Within r²SCAN, Zr4Pt2C (Fd-3m) is found to have a volume of 17.8 Å³ per atom.
Within r²SCAN, FeSi-type ruthenium monosilicide(321) surface (P2_13) (remark: may be polar) is found to have a surface energy of 2.54 J/m².